Relaxed structures from a DFT study of these cases, among others:
- tricarbonyl(trimethylenemethane)ruthenium adsorbed on a full inhibitor layer of butylphosphonic acid (bound by BuPO3H2 → PC4H10O3* + H*; 2.8 per nm²) on wurtzite CoO(0001) with 5.7 bridging OH per nm² (a model of cobalt's native oxide)
- the reaction O-H* + Ru(tmm)(CO)3 → O-Ru(CO)3(tmm·H)* (Ru(tmm)(CO)3 = tricarbonyl(trimethylenemethane)ruthenium) at a full inhibitor layer of butylphosphonic acid (bound by BuPO3H2 → PC4H10O3* + H*; 2.8 per nm²) on wurtzite CoO(0001) with 5.7 bridging OH per nm² (a model of cobalt's native oxide)
- the reaction [C4H10O3P]* + Ru(tmm)(CO)3 → [C4H10O3P]Ru(tmm)(CO)2* + CO (Ru(tmm)(CO)3 = tricarbonyl(trimethylenemethane)ruthenium) at a full inhibitor layer of butylphosphonic acid (bound by BuPO3H2 → PC4H10O3* + H*; 2.8 per nm²) on wurtzite CoO(0001) with 5.7 bridging OH per nm² (a model of cobalt's native oxide)
- the reaction Ru(tmm)(CO)3 → Ru(tmm)(CO)2* + CO (Ru(tmm)(CO)3 = tricarbonyl(trimethylenemethane)ruthenium) at a full inhibitor layer of butylphosphonic acid (bound by BuPO3H2 → PC4H10O3* + H*; 2.8 per nm²) on wurtzite CoO(0001) with 5.7 bridging OH per nm² (a model of cobalt's native oxide)
- the reaction Ru(tmm)(CO)3 → C7H5O3Ru* + H* (by C-H scission, and then H2O leaves to the gas; Ru(tmm)(CO)3 = tricarbonyl(trimethylenemethane)ruthenium) at a full inhibitor layer of butylphosphonic acid (bound by BuPO3H2 → PC4H10O3* + H*; 2.8 per nm²) on wurtzite CoO(0001) with 5.7 bridging OH per nm² (a model of cobalt's native oxide)
- tricarbonyl(trimethylenemethane)ruthenium adsorbed on a full inhibitor layer of butylphosphonic acid (bound by BuPO3H2 → PC4H10O3* + H*; 2.8 per nm²), less one molecule per cell, on wurtzite CoO(0001) with 5.7 bridging OH per nm² (a model of cobalt's native oxide)
- the reaction O-H* + Ru(tmm)(CO)3 → O-Ru(CO)3(tmm·H)* (Ru(tmm)(CO)3 = tricarbonyl(trimethylenemethane)ruthenium) at a full inhibitor layer of butylphosphonic acid (bound by BuPO3H2 → PC4H10O3* + H*; 2.8 per nm²), less one molecule per cell, on wurtzite CoO(0001) with 5.7 bridging OH per nm² (a model of cobalt's native oxide)
- the reaction Ru(tmm)(CO)3 → Ru(tmm)(CO)2* + CO (Ru(tmm)(CO)3 = tricarbonyl(trimethylenemethane)ruthenium) at a full inhibitor layer of butylphosphonic acid (bound by BuPO3H2 → PC4H10O3* + H*; 2.8 per nm²), less one molecule per cell, on wurtzite CoO(0001) with 5.7 bridging OH per nm² (a model of cobalt's native oxide)

They can include metastable forms and reference structures, such as a clean host or a free molecule. Learned potentials proposed many of the starting structures, and made any amorphous part.

A slab (C19Co48H55O68P3Ru), relaxed in r2SCAN+rVV10 with the first 40 atoms held:
194
Lattice="12.7368 0 0 -6.3684 11.0304 0 0 0 27.5" pbc="T T F"
H 1.754 0.906 6
H 8.122 0.905 6.001
H 0.161 3.662 6
H 6.529 3.664 6.001
H -1.429 6.42 6.001
H 4.937 6.42 6
H -3.023 9.176 6.001
H 3.343 9.177 6.001
O 1.616 0.841 6.953
O 7.983 0.842 6.953
O 4.662 0.851 7.036
O 11.029 0.853 7.035
O 0.023 3.599 6.952
O 3.07 3.609 7.035
O 6.391 3.6 6.953
O 9.437 3.61 7.036
O -1.568 6.356 6.953
O 1.477 6.366 7.035
O 4.799 6.357 6.953
O 7.845 6.368 7.035
O -3.161 9.113 6.953
O -0.115 9.124 7.035
O 3.206 9.114 6.953
O 6.253 9.125 7.036
Co -0.131 1.685 7.573
Co 6.237 1.686 7.574
Co -1.722 4.443 7.574
Co 4.645 4.444 7.574
Co -3.314 7.199 7.574
Co 3.053 7.201 7.574
Co -4.906 9.958 7.574
Co 1.461 9.959 7.574
Co 3.227 1.888 7.74
Co 9.595 1.89 7.74
Co 1.635 4.645 7.739
Co 8.002 4.647 7.74
Co 0.044 7.403 7.741
Co 6.411 7.405 7.739
Co -1.549 10.16 7.74
Co 4.818 10.162 7.739
O -0.028 1.839 9.519
O 6.348 1.851 9.528
O -1.639 4.588 9.534
O 4.739 4.558 9.536
O -3.245 7.348 9.522
O 3.115 7.351 9.538
O -4.826 10.104 9.543
O 1.531 10.134 9.543
O 3.12 1.846 9.678
O 9.508 1.864 9.684
O 1.555 4.62 9.686
O 7.936 4.56 9.697
O 0.01 7.334 9.686
O 6.311 7.351 9.656
O -1.63 10.056 9.681
O 4.731 10.076 9.674
Co 1.513 0.895 10.24
Co 4.753 0.916 10.185
Co 11.124 0.921 10.237
Co -0.055 3.667 10.227
Co -1.646 6.436 10.17
Co 4.699 6.409 10.187
Co -3.269 9.157 10.241
Co 3.095 9.176 10.219
Co 7.904 0.924 10.254
Co 3.145 3.706 10.326
Co 6.306 3.658 10.271
Co 7.906 6.436 10.271
Co -0.009 9.174 10.331
Co 6.34 9.182 10.329
Co 9.553 3.699 10.371
Co 1.587 6.441 10.418
O 4.736 0.898 12.121
O -0.025 3.589 12.15
O 4.771 6.326 12.095
O -1.65 6.456 12.097
O 1.564 0.88 12.209
O 7.965 0.948 12.22
O 11.077 0.891 12.162
O 7.818 6.429 12.199
O -3.244 9.111 12.211
O 3.096 9.181 12.183
O 6.338 3.61 12.251
O 3.071 3.699 12.285
O -0.042 9.151 12.294
O 6.303 9.154 12.268
O 9.553 3.713 12.372
O 1.601 6.455 12.381
Co -0.039 1.79 12.806
Co 3.154 1.829 12.787
Co 6.333 1.784 12.838
Co 4.721 4.551 12.804
Co -1.537 4.653 12.831
Co -3.258 7.26 12.779
Co 3.239 7.352 12.845
Co -4.828 10.074 12.818
Co -1.666 10.099 12.773
Co 1.553 10.125 12.818
Co 9.563 1.849 12.924
Co 7.905 4.605 12.882
Co 4.698 10.072 12.853
Co -0.1 7.296 13.049
Co 1.477 4.577 13.105
Co 6.244 7.309 13.066
O -0.201 5.419 14.074
O 4.503 7.603 14.291
O 3.587 1.78 14.738
O -3.139 6.585 14.682
O 6.097 1.334 14.753
O -0.407 1.779 14.75
O 4.89 5.028 14.791
O 7.63 4.983 14.844
H 4.73 6.018 14.829
O -4.61 9.972 14.819
O -1.906 10.439 14.774
O 4.96 10.448 14.761
O 1.599 10.465 14.832
O 9.814 1.424 14.872
O 1.649 3.57 14.925
O 7.244 7.483 14.856
O -0.866 7.956 14.873
H 4.488 8.346 14.908
H 8.748 0.023 14.979
H 7.225 0.08 14.967
H 5.843 4.918 15.009
H -0.225 5.436 15.036
H -1.685 7.431 15.034
H -1.121 8.895 15.003
H -4.931 9.057 15.033
H -3.648 10.018 15.004
H 0.866 3.001 15.095
H 2.43 2.987 15.052
P 4.713 0.873 15.247
P 11.211 0.859 15.275
P 8.198 6.357 15.292
H 2.118 5.957 15.545
H 1.484 7.695 15.585
C 1.988 6.883 16.093
H 8.883 2.391 16.222
H 7.946 3.569 16.205
O 8.35 2.94 16.82
C 4.745 0.879 17.035
H 6.508 10.341 16.985
C 11.315 0.794 17.062
C 8.312 6.369 17.078
C 2.912 7.193 17.137
H -0.289 10.217 17.106
H 0.719 0.943 17.228
H 6.869 0.75 17.318
H 3.554 5.135 17.334
H 10.497 0.148 17.403
H 3.822 0.402 17.385
H 4.717 1.926 17.353
H 8.828 5.451 17.377
H 6.266 5.719 17.376
H -3.788 7.212 17.36
H 2.091 9.177 17.425
C -0.07 0.243 17.52
H 11.131 1.794 17.464
H 6.499 7.453 17.464
C 5.984 0.165 17.588
O 0.182 3.709 17.783
C 6.943 6.496 17.753
C 0.556 4.782 17.93
C 3.389 6.062 17.871
O -1.469 7.986 17.94
C 2.572 8.34 17.919
C -0.46 7.446 18.02
Ru 1.222 6.555 18.177
H 4 6.227 18.75
H 3.162 8.569 18.8
H -4.707 9.634 18.885
C 6.364 11.018 19.02
C -0.424 11.007 19.102
H 2.131 0.26 19.271
H 8.126 4.5 19.312
C 7.028 6.384 19.275
H 5.603 10.278 19.291
H -1.321 10.441 19.377
H 0.43 10.387 19.393
H 6.386 4.329 19.458
C -4.997 10.525 19.45
H -0.259 0.905 19.562
H 6.862 1.881 19.566
H 7.838 7.027 19.637
H 5.103 1.9 19.682
H 6.107 6.783 19.715
C 7.235 4.952 19.751
C 5.992 1.293 19.868
C 1.262 6.521 20.091
H -4.968 10.271 20.511
H 7.329 4.9 20.837
H 6.05 1.125 20.944
O 1.328 6.515 21.232

A slab (C12Co48H49O65P3), relaxed in r2SCAN+rVV10 with the first 40 atoms held:
177
Lattice="12.7368 0 0 -6.3684 11.0304 0 0 0 27.5" pbc="T T F"
H 1.754 0.906 6
H 8.122 0.905 6.001
H 0.161 3.662 6
H 6.529 3.664 6.001
H -1.429 6.42 6.001
H 4.937 6.42 6
H -3.023 9.176 6.001
H 3.343 9.177 6.001
O 1.616 0.841 6.953
O 7.983 0.842 6.953
O 4.662 0.851 7.036
O 11.029 0.853 7.035
O 0.023 3.599 6.952
O 3.07 3.609 7.035
O 6.391 3.6 6.953
O 9.437 3.61 7.036
O -1.568 6.356 6.953
O 1.477 6.366 7.035
O 4.799 6.357 6.953
O 7.845 6.368 7.035
O -3.161 9.113 6.953
O -0.115 9.124 7.035
O 3.206 9.114 6.953
O 6.253 9.125 7.036
Co -0.131 1.685 7.573
Co 6.237 1.686 7.574
Co -1.722 4.443 7.574
Co 4.645 4.444 7.574
Co -3.314 7.199 7.574
Co 3.053 7.201 7.574
Co -4.906 9.958 7.574
Co 1.461 9.959 7.574
Co 3.227 1.888 7.74
Co 9.595 1.89 7.74
Co 1.635 4.645 7.739
Co 8.002 4.647 7.74
Co 0.044 7.403 7.741
Co 6.411 7.405 7.739
Co -1.549 10.16 7.74
Co 4.818 10.162 7.739
O 6.368 1.842 9.525
O -0.029 1.872 9.531
O 4.728 4.519 9.526
O -1.644 4.601 9.537
O -3.228 7.335 9.533
O 3.1 7.368 9.534
O -4.805 10.12 9.532
O 1.551 10.118 9.547
O 3.122 1.839 9.677
O 9.503 1.855 9.675
O 1.526 4.611 9.693
O 7.921 4.569 9.689
O -0.022 7.309 9.692
O 6.301 7.338 9.654
O -1.608 10.055 9.676
O 4.723 10.091 9.674
Co 4.673 6.379 10.108
Co 1.507 0.911 10.24
Co 4.767 0.919 10.171
Co 11.125 0.943 10.235
Co -3.251 9.158 10.212
Co 7.917 0.909 10.271
Co 6.311 3.648 10.269
Co -0.092 3.693 10.305
Co 3.119 3.697 10.321
Co -1.654 6.41 10.272
Co 7.916 6.433 10.266
Co 0.008 9.154 10.316
Co 3.105 9.176 10.257
Co 6.349 9.195 10.251
Co 9.549 3.698 10.361
Co 1.572 6.437 10.408
O 4.721 6.223 12.016
O 4.751 0.905 12.105
O 1.565 0.862 12.212
O 7.97 0.904 12.229
O 11.079 0.906 12.168
O 6.311 3.589 12.241
O -0.114 3.651 12.234
O -1.672 6.446 12.209
O 7.807 6.476 12.206
O -3.204 9.144 12.176
O 3.185 9.178 12.236
O 6.362 9.159 12.198
O 3.03 3.681 12.28
O 9.507 3.715 12.298
O 0.002 9.137 12.277
O 1.657 6.492 12.362
Co -1.618 10.098 12.741
Co -0.034 1.831 12.766
Co 3.159 1.813 12.773
Co 6.341 1.764 12.842
Co 4.696 4.48 12.815
Co -3.267 7.313 12.791
Co 3.312 7.322 12.822
Co 6.168 7.318 12.802
Co -4.773 10.068 12.82
Co 1.594 10.099 12.822
Co 4.783 10.11 12.831
Co 7.844 4.63 12.919
Co 9.564 1.859 12.999
Co -1.686 4.644 13.125
Co 1.473 4.607 13.105
Co -0.061 7.312 13.07
O -0.084 5.503 14.074
O 4.741 7.516 14.242
O 8.151 2.902 14.378
O 3.616 1.766 14.712
O -1.789 10.434 14.702
O 6.12 1.375 14.85
O -0.182 1.645 14.751
O 4.968 4.938 14.801
O 7.578 5.517 14.782
H 4.773 5.914 14.824
O -3.345 7.284 14.845
H 4.751 8.301 14.806
O -4.791 9.668 14.812
O 5.322 10.277 14.793
O 1.651 10.449 14.845
O 10.056 1.148 14.872
H 8.836 3.377 14.896
H 7.282 0.058 14.988
H 7.499 2.479 14.97
O 1.701 3.615 14.952
O -2.743 4.81 14.954
H 5.934 4.939 14.984
H -0.063 5.533 15.034
O -0.715 8.002 14.957
H -4.373 8.804 15.015
H -0.882 8.967 15.017
H 6.988 9.664 15.036
H 2.459 11.011 14.985
H 0.96 2.986 15.077
H 2.506 3.063 15.053
H -1.621 7.632 15.06
P 4.714 0.837 15.234
P 11.468 0.703 15.281
P 8.963 5.875 15.34
C 4.595 0.765 17.026
C 11.571 0.731 17.075
C 8.838 5.893 17.136
H 7.411 4.283 17.23
H -1.464 9.681 17.224
H 3.529 0.711 17.265
H 9.087 3.759 17.308
H 0.017 10.607 17.33
H 12.541 0.307 17.355
H 4.967 1.715 17.424
H 11.591 1.787 17.366
H 8.129 6.674 17.428
H 9.474 0.445 17.468
H -2.92 6.166 17.544
H 4.03 9.987 17.46
C -1.037 10.602 17.634
C 8.389 4.527 17.662
C 10.428 0.005 17.78
C 8.297 4.449 19.18
C -1.125 10.557 19.155
C 10.545 0.075 19.298
H 8.44 2.288 19.269
H 6.786 2.898 19.265
H -1.192 8.405 19.37
H 0.436 9.071 19.395
H 7.63 5.237 19.547
H -2.17 10.69 19.459
H 5.794 0.375 19.579
H 10.593 1.126 19.604
C 7.795 3.087 19.643
H 9.282 4.652 19.614
H 5.126 10.656 19.61
C -0.591 9.248 19.719
H 2.977 9.356 19.74
H 2.064 10.862 19.714
C 3.019 10.415 20.003
H 7.764 3.01 20.731
H -0.604 9.24 20.81
H 3.104 10.487 21.089

A slab (C12Co48H49O65P3), relaxed in r2SCAN+rVV10 with the first 40 atoms held:
177
Lattice="12.7368 0 0 -6.3684 11.0304 0 0 0 27.5" pbc="T T F"
H 1.754 0.906 6
H 8.122 0.905 6.001
H 0.161 3.662 6
H 6.529 3.664 6.001
H -1.429 6.42 6.001
H 4.937 6.42 6
H -3.023 9.176 6.001
H 3.343 9.177 6.001
O 1.616 0.841 6.953
O 7.983 0.842 6.953
O 4.662 0.851 7.036
O 11.029 0.853 7.035
O 0.023 3.599 6.952
O 3.07 3.609 7.035
O 6.391 3.6 6.953
O 9.437 3.61 7.036
O -1.568 6.356 6.953
O 1.477 6.366 7.035
O 4.799 6.357 6.953
O 7.845 6.368 7.035
O -3.161 9.113 6.953
O -0.115 9.124 7.035
O 3.206 9.114 6.953
O 6.253 9.125 7.036
Co -0.131 1.685 7.573
Co 6.237 1.686 7.574
Co -1.722 4.443 7.574
Co 4.645 4.444 7.574
Co -3.314 7.199 7.574
Co 3.053 7.201 7.574
Co -4.906 9.958 7.574
Co 1.461 9.959 7.574
Co 3.227 1.888 7.74
Co 9.595 1.89 7.74
Co 1.635 4.645 7.739
Co 8.002 4.647 7.74
Co 0.044 7.403 7.741
Co 6.411 7.405 7.739
Co -1.549 10.16 7.74
Co 4.818 10.162 7.739
O 6.362 1.84 9.526
O -0.032 1.874 9.532
O 4.725 4.515 9.526
O -1.643 4.599 9.537
O -3.228 7.338 9.535
O 3.098 7.366 9.533
O -4.8 10.125 9.532
O 1.546 10.118 9.548
O 3.117 1.836 9.678
O 9.497 1.855 9.674
O 1.526 4.61 9.694
O 7.924 4.568 9.689
O -0.021 7.309 9.692
O 6.299 7.332 9.652
O -1.606 10.056 9.675
O 4.72 10.095 9.675
Co 4.67 6.376 10.105
Co 1.5 0.913 10.246
Co 4.762 0.916 10.174
Co 11.12 0.949 10.233
Co -3.247 9.161 10.216
Co 6.351 9.193 10.233
Co 7.912 0.909 10.271
Co 6.313 3.648 10.263
Co -0.091 3.693 10.308
Co 3.117 3.694 10.321
Co -1.653 6.41 10.269
Co 7.917 6.432 10.265
Co 0.005 9.152 10.32
Co 3.101 9.174 10.252
Co 9.55 3.697 10.364
Co 1.572 6.436 10.41
O 4.724 6.222 12.012
O 4.737 0.9 12.11
O 1.535 0.866 12.22
O 7.964 0.906 12.23
O 11.074 0.919 12.168
O 6.321 3.599 12.234
O -0.105 3.657 12.24
O -1.667 6.446 12.206
O 7.816 6.468 12.207
O 6.373 9.149 12.178
O -3.196 9.153 12.182
O 3.176 9.179 12.232
O 3.033 3.679 12.28
O 9.517 3.709 12.3
O -0.007 9.134 12.281
O 1.662 6.489 12.365
Co -0.048 1.843 12.801
Co 3.14 1.81 12.764
Co 6.331 1.772 12.819
Co 4.7 4.48 12.806
Co -3.262 7.316 12.781
Co 3.315 7.324 12.824
Co 6.172 7.314 12.79
Co -4.775 10.066 12.815
Co -1.617 10.102 12.774
Co 1.585 10.1 12.819
Co 4.787 10.11 12.786
Co 7.858 4.626 12.926
Co 9.56 1.853 13.012
Co -1.68 4.645 13.127
Co 1.479 4.609 13.11
Co -0.059 7.311 13.074
O -0.084 5.51 14.079
O 4.747 7.513 14.236
O 8.173 2.904 14.381
O 3.558 1.725 14.708
O 5.378 10.279 14.718
O -1.722 10.449 14.744
O 6.088 1.463 14.832
O -0.25 1.691 14.791
O 4.969 4.933 14.796
O 7.587 5.515 14.801
H 4.777 5.908 14.825
O -3.342 7.293 14.832
H 4.761 8.311 14.782
O -4.755 9.67 14.809
O 1.596 10.448 14.844
O 10.024 1.069 14.886
H 8.845 3.386 14.909
H 7.239 0.067 14.984
H 7.5 2.495 14.958
H 2.485 3.04 15.04
O 1.702 3.625 14.951
O -2.731 4.821 14.95
H 5.934 4.929 14.986
H -0.083 5.557 15.038
O -0.7 8.001 14.973
H -4.341 8.801 15.003
H -0.846 8.968 15.044
H 7.023 9.665 15.022
H 2.415 10.998 14.99
H 0.938 3.031 15.099
H -1.613 7.647 15.066
P 4.711 0.872 15.237
P 11.455 0.667 15.277
P 8.975 5.886 15.339
C 4.61 0.868 17.029
C 11.563 0.545 17.07
C 8.883 5.925 17.137
H 4.866 9.457 17.193
H 3.659 0.385 17.279
H -0.11 0.487 17.328
H 9.251 3.814 17.335
H 7.547 4.242 17.294
H -0.476 10.183 17.318
H 3.394 10.396 17.307
H 4.535 1.912 17.352
H 8.146 6.677 17.435
H 6.708 0.694 17.493
H 11.182 1.482 17.489
H -2.88 6.252 17.516
C 4.442 10.368 17.629
C 5.775 0.165 17.72
C 8.52 4.548 17.696
C 4.502 10.265 19.149
C 5.593 0.089 19.232
C 8.473 4.492 19.218
H 7.142 2.787 19.348
H 4.495 8.104 19.274
H 2.89 8.825 19.298
H 8.852 2.364 19.362
H 5.543 10.355 19.479
H -1.698 10.573 19.455
H 10.335 0.08 19.594
H 5.453 1.099 19.631
H 9.443 4.801 19.621
H 7.74 5.218 19.588
C 3.916 8.951 19.649
H 0.52 9.419 19.571
C 8.123 3.097 19.717
H 1.334 10.977 19.704
C 0.403 10.447 19.921
H 3.908 8.895 20.739
H 8.101 3.045 20.807
H 0.279 10.419 21.005

A slab (C19Co48H55O68P3Ru), relaxed in r2SCAN+rVV10 with the first 40 atoms held:
194
Lattice="12.7368 0 0 -6.3684 11.0304 0 0 0 27.5" pbc="T T F"
H 1.754 0.906 6
H 8.122 0.905 6.001
H 0.161 3.662 6
H 6.529 3.664 6.001
H -1.429 6.42 6.001
H 4.937 6.42 6
H -3.023 9.176 6.001
H 3.343 9.177 6.001
O 1.616 0.841 6.953
O 7.983 0.842 6.953
O 4.662 0.851 7.036
O 11.029 0.853 7.035
O 0.023 3.599 6.952
O 3.07 3.609 7.035
O 6.391 3.6 6.953
O 9.437 3.61 7.036
O -1.568 6.356 6.953
O 1.477 6.366 7.035
O 4.799 6.357 6.953
O 7.845 6.368 7.035
O -3.161 9.113 6.953
O -0.115 9.124 7.035
O 3.206 9.114 6.953
O 6.253 9.125 7.036
Co -0.131 1.685 7.573
Co 6.237 1.686 7.574
Co -1.722 4.443 7.574
Co 4.645 4.444 7.574
Co -3.314 7.199 7.574
Co 3.053 7.201 7.574
Co -4.906 9.958 7.574
Co 1.461 9.959 7.574
Co 3.227 1.888 7.74
Co 9.595 1.89 7.74
Co 1.635 4.645 7.739
Co 8.002 4.647 7.74
Co 0.044 7.403 7.741
Co 6.411 7.405 7.739
Co -1.549 10.16 7.74
Co 4.818 10.162 7.739
O -0.031 1.837 9.53
O 6.361 1.852 9.527
O 4.713 4.539 9.54
O -1.66 4.607 9.537
O -3.213 7.331 9.534
O 3.12 7.398 9.516
O -4.792 10.118 9.529
O 1.567 10.124 9.551
O 3.115 1.847 9.68
O 9.509 1.853 9.677
O 1.518 4.59 9.685
O 7.925 4.556 9.688
O -0.047 7.324 9.683
O 6.282 7.312 9.656
O -1.605 10.077 9.677
O 4.721 10.085 9.677
Co 4.762 0.937 10.189
Co 4.644 6.391 10.179
Co 7.92 6.427 10.24
Co -3.237 9.155 10.211
Co 6.357 9.179 10.218
Co 1.515 0.902 10.253
Co 7.913 0.919 10.271
Co 11.117 0.93 10.253
Co -0.115 3.664 10.252
Co 3.119 3.694 10.332
Co 6.302 3.661 10.271
Co -1.651 6.405 10.3
Co 1.583 6.455 10.3
Co 0.011 9.17 10.309
Co 3.111 9.178 10.292
Co 9.547 3.69 10.381
O 4.72 0.953 12.122
O 4.587 6.326 12.085
O 1.576 0.859 12.225
O 11.078 0.88 12.186
O 7.955 0.951 12.228
O -0.135 3.589 12.186
O 6.291 3.649 12.243
O -1.609 6.423 12.246
O 1.673 6.538 12.221
O 7.84 6.473 12.177
O -3.17 9.131 12.172
O 6.397 9.161 12.16
O 2.999 3.706 12.317
O 9.539 3.708 12.319
O 0.018 9.167 12.262
O 3.174 9.151 12.271
Co -1.604 10.131 12.729
Co -0.029 1.788 12.807
Co 3.132 1.844 12.844
Co 6.319 1.818 12.84
Co 4.669 4.555 12.82
Co 1.396 4.679 12.8
Co -3.23 7.299 12.789
Co 6.193 7.312 12.755
Co -4.742 10.055 12.814
Co 1.598 10.144 12.821
Co 4.802 10.062 12.809
Co 7.874 4.631 12.913
Co 9.576 1.846 13.027
Co 0.009 7.316 13.052
Co 3.18 7.384 13.145
Co -1.638 4.627 13.159
O 0.091 5.447 14.06
O 4.953 7.505 14.277
O 8.174 2.881 14.397
O 5.322 10.215 14.749
O -1.792 10.473 14.677
O 6.063 1.453 14.839
O -0.164 1.567 14.779
O 3.545 1.78 14.776
O 5.022 4.909 14.8
O 7.643 5.492 14.759
O -3.302 7.275 14.835
C 2.371 7.728 14.825
O -4.764 9.639 14.796
O 1.595 10.555 14.825
O 10.081 1.114 14.9
H 8.844 3.366 14.922
H 4.902 5.892 14.87
O -0.707 8.029 14.866
H 5.015 8.259 14.881
H -0.872 8.993 14.949
H 8.788 0.052 15.002
H 7.234 0.178 14.955
H 7.501 2.489 14.987
O -2.671 4.814 14.963
H 5.982 4.837 14.987
H 0.276 5.351 15.002
H -1.602 7.645 15.016
H -4.331 8.782 15.005
H 7.019 9.617 15.025
P 11.479 0.619 15.3
P 4.682 0.865 15.253
P 9.012 5.866 15.344
H 0.833 2.732 15.466
H 2.367 2.917 15.52
O 1.529 3.407 15.654
O 2.256 7.853 15.951
H -0.628 5.953 16.488
C 4.602 0.733 17.038
C 11.613 0.526 17.082
C 8.852 5.89 17.132
H -1.417 3.79 17.23
H -1.453 9.644 17.172
H 3.542 0.665 17.294
H 8.988 3.741 17.268
H 7.338 4.357 17.261
H 3.922 9.862 17.348
H 0.032 10.564 17.295
H 6.177 11.025 17.303
C 0.013 6.013 17.361
H 8.162 6.695 17.407
H 9.505 0.391 17.504
H 11.743 1.542 17.457
H 4.969 1.673 17.466
H 0.482 6.972 17.536
H -2.907 6.129 17.561
C -1.021 10.552 17.603
Ru 1.368 4.214 17.741
C 8.345 4.542 17.654
C 3.037 5.089 17.686
O 4.025 5.679 17.767
C 4.053 10.873 17.751
C -0.825 3.887 18.137
C -0.311 5.178 18.467
C 1.954 2.679 18.632
H -1.048 3.197 18.943
C -1.109 10.469 19.124
C 8.32 4.45 19.173
O 2.236 1.782 19.304
H 8.524 2.294 19.259
H 6.851 2.858 19.288
H -1.216 8.31 19.284
H 0.424 8.945 19.319
C 4.205 10.802 19.266
H -2.149 10.617 19.431
C 0.651 5.187 19.536
H 5.122 10.255 19.511
H 5.826 0.265 19.568
C 7.862 3.076 19.644
H 9.323 4.662 19.559
H 7.658 5.224 19.574
H 2.878 9.118 19.565
H 10.709 0.785 19.66
C -0.599 9.134 19.651
H 2.089 10.689 19.715
H 1.147 6.121 19.772
C 3.009 10.14 19.932
H 0.499 4.518 20.375
H 7.855 3 20.732
H -0.608 9.101 20.742
H 3.122 10.094 21.016
